r²SCAN run on Pmc21 MgZnO2 doped with 1.3×10^21 cm^-3 Si on Mg sites (6.25% substitution), ordered alloy, periodic array of neutral dopants, at the undoped r2SCAN lattice, site symmetry m (remark: not checked against measurements) finished: avg. NN bond length at the Si atom = 1.665 Å, d_min(Si–NN) = 1.665 Å, maximum Si–ligand bond length = 1.666 Å, displacement Δr of Si relative to the host lattice site = 0.05 Å, average distance from the original host atom to its nearest neighbors before substitution = 1.964 Å
r²SCAN run on BP (F-43m) with Si replacing 1.56% of the P atoms (6.7×10²⁰ cm⁻³), periodically repeated neutral impurity with -43m point symmetry, at the pure host's r2SCAN lattice constants (remark: not checked against measurements) finished: avg. NN bond length at the Si atom = 2.009 Å, displacement Δr of Si relative to the host lattice site = 0.00 Å, average distance from the original host atom to its nearest neighbors before substitution = 1.964 Å